Calculated properties

GaAl4N5 in P21, No. 4, (0 0 1) face
functional: r2SCAN+rVV10
surface energy: 2.57 J/m²

CdBe3Te4 in Pmn21, No. 31, (0 1 0) face
functional: r2SCAN+rVV10
surface energy: 0.47 J/m²

Pt3InN in Pm-3m, (211) surface
functional: DFT (r2SCAN)
remark: perhaps lowered by a distortion
surface energy: 0.17 J/m²

Zn2SbI in I-42d, (211) surface
functional: r2SCAN+rVV10
surface energy: 0.45 J/m²

Tl2WO4 in P-1, No. 2, (1 -1 0) face
functional: r2SCAN+rVV10
remark: perhaps lowered by a distortion
surface energy: 0.46 J/m²

Al2CS in Pna21, (100) surface
functional: DFT (r2SCAN)
surface energy: 1.52 J/m²

PdB in Cmcm, No. 63, (0 1 0) face
functional: DFT (r2SCAN)
surface energy: 1.59 J/m²

Al2O3 in C2/c, No. 15, (0 1 0) face
functional: DFT (r2SCAN)
surface energy: 1.58 J/m²
observed: Al2O3 (phase not stated): mean surface energy = 0.905 J/m² (polycrystal)

C49-TiSi2, (0 2 1) face
functional: DFT (r2SCAN)
surface energy: 1.63 J/m²

ZrZn5 in F-43m, (211) surface
functional: DFT (r2SCAN)
surface energy: 0.86 J/m²

FeIrGaGe in F-43m, No. 216, (1 1 1) face
functional: DFT (r2SCAN)
surface energy: 0.93 J/m²

Mn2SnN3 in Cmc21, (021) surface
functional: DFT (r2SCAN)
surface energy: 1.20 J/m²

KTl3F4 in P4/nmm, No. 129, (0 0 1) face
functional: r2SCAN+rVV10
surface energy: 0.11 J/m²

PaTa in P4/nmm, No. 129, (1 1 0) face
functional: DFT (r2SCAN)
surface energy: 1.88 J/m²

ScCoSb in F-43m, No. 216, (3 3 1) face
functional: DFT (r2SCAN)
surface energy: 1.32 J/m²

Zn8Al7SbAs8S8 in R3m, No. 160, (11-20) face
functional: DFT (r2SCAN)
surface energy: 0.54 J/m²

Mg6Zn5Ga2Sb2O18F2 in I-4, (100) surface
functional: DFT (r2SCAN)
surface energy: 1.29 J/m²

Ti3V2Si3 in P63/mcm, No. 193, (10-11) face
functional: DFT (r2SCAN)
surface energy: 2.53 J/m²

Pt2GaSi3 in R3m, (0001) surface
functional: DFT (r2SCAN)
surface energy: 1.00 J/m²

ZrVC2 in P63/mmc, No. 194, (10-12) face
functional: DFT (r2SCAN)
surface energy: 2.03 J/m²

PtTl2 in I4/mcm, No. 140, (3 0 1) face
functional: r2SCAN+rVV10
surface energy: 0.71 J/m²

Ca2InTaO6 in P21/c, (001) surface
functional: DFT (r2SCAN)
surface energy: 1.32 J/m²

Zr2Be2Cl in P63/mmc, No. 194, (0001) face
functional: DFT (r2SCAN)
surface energy: 0.57 J/m²

TlIn3P4 in I-42m, No. 121, (1 0 2) face
functional: r2SCAN+rVV10
surface energy: 0.79 J/m²

Y11AgNb3ReO28 in P1, No. 1, (1 2 2) face
functional: DFT (r2SCAN)
surface energy: 0.85 J/m²

CsCl-type LaTl in Pm-3m, (211) surface
functional: r2SCAN+rVV10
surface energy: 0.97 J/m²

TaPt in Pmma, (001) surface
functional: DFT (PBEsol)
surface energy: 2.26 J/m²

Ti3Ta22Hg5 in P4, (001) surface
functional: DFT (r2SCAN)
surface energy: 0.86 J/m²

CuMnS2 in Pnma, No. 62, (1 0 2) face
functional: DFT (r2SCAN)
surface energy: 0.46 J/m²

LiCuAl2 in F-43m, No. 216, (3 3 1) face
functional: DFT (PBEsol)
surface energy: 0.87 J/m²

RbAgZrSeS2 in Cmcm, No. 63, (1 3 1) face
functional: r2SCAN+rVV10
surface energy: 0.49 J/m²

Hf3TaWSi3N in P-6c2, No. 188, (0001) face
functional: DFT (r2SCAN)
surface energy: 2.46 J/m²